First-principles data

| Compound | Symmetry | System | Method | Remark | Result |
|---|---|---|---|---|---|
| In$_3$N$_4$Ti | Pm$\bar{3}$m, no. 221 | - | SCAN | - | calculated bandgap energy 0.00 eV |
| O$_6$Si$_2$Zr | C2, no. 5 | +3.6% uniaxial strain along [010] | PBE0@PBE | - | calculated bandgap energy 7.68 eV |
| In3GaSe3S | P3m1 | -0.5% biaxial strain in the (0001) plane | PBE+D3(BJ) | - | hole conductivity effective mass (directional harmonic mean) 0.178 m0; E(ε) − E(0) 0.393 meV atom⁻¹; mean biaxial stress (tension positive) -0.430 GPa |
| boron nitride | - | free-standing 2D crystal, +2.4% uniaxial strain along a shortest lattice vector, other dimensions held | non-SCC DFTB+LJ (tight binding) | - | E(ε) − E(0) 13.89 meV atom⁻¹; σ$_{2D}$ (uniaxial, tensile positive) 6.504 N/m |
| AlSn | P63/mmc | on the lattice of GaSn | WC | - | D(E) averaged from about 0.2 eV below to about 0.2 eV above E$_F$ 0.468 states/eV per atom; average Fermi velocity 10.46 10⁵ m/s |
| CoRh | Fd$\bar{3}$m, no. 227 | - | RPBE | doubtful: it includes the strain energy of another functional's geometry | formation energy from the elements 0.06 eV per atom |
| ordered Mg$_{0.5}$Cd$_{0.5}$Te | R3m, no. 160 | -0.75% biaxial strain in the (0001) plane | hybrid DFT (HSE06) | - | calculated bandgap energy 2.20 eV |
| ZrSnSe4 | P2/m | - | DFT (LDA) | doubtful: it includes the strain energy of another functional's geometry | formation energy from the elements -0.78 eV per atom |